Al₄O₅ [P-3, #147]
functional: r2SCAN
enthalpy of formation: -3.0 eV per atom

NaGaH₄ [Cmcm, #63]
functional: HSE06
calculated E_g (direct): 6.21 eV

LaPt₅Al₂ [I4/mmm, #139]
functional: r2SCAN
calculated E_g: 0.0 eV

VAg₂As₂ [C2/m, #12]
functional: r2SCAN+rVV10
D_calc: 8.35 g/cm3
decomposition energy (negative if stable): 71 meV per atom
energy of cohesion: 3.69 eV per atom
N(E_F): 0.26 per eV per atom

Sr3WCr2MnCu2 [P-3m1]
functional: r2SCAN
largest atom-resolved magnetic moment: 3.67 Bohr magnetons
saturation magnetic polarisation J_s: 0.00 T
absolute value of the spin polarization at E_F: 0.00 %

Fe₃Si [Pm-3n, #223], double counting: fixed, bands: pbesol, kelvin: 600
functional: PBEsol+DMFT at 600 K with a fixed double counting, paramagnetic
DMFT gap in the paramagnetic phase: 0.0 eV
m*/m_band (DMFT): 3.36
DMFT Sommerfeld coefficient per mole of formula units: 82.8 mJ/(mol K²)
DMFT long-time local moment along one axis in the paramagnetic state, maximum over sites: 1.41 Bohr magnetons
largest DMFT instantaneous on-site magnetic moment (z component): 2.16 Bohr magnetons
measured: Fe3Si (Fm-3m): band gap = 0 eV (metallic, no gap)

BiScO₂ [P-1, #2]
functional: r2SCAN+rVV10
D_calc: 7.18 g/cm3
decomposition energy (negative if stable): 89 meV per atom
energy of cohesion: 5.75 eV per atom
N(E_F): 0.06 per eV per atom

KNaPdTe₂ [Cmc2₁, #36]
functional: r2SCAN+rVV10
D_calc: 4.75 g/cm3
energy of cohesion: 3.15 eV per atom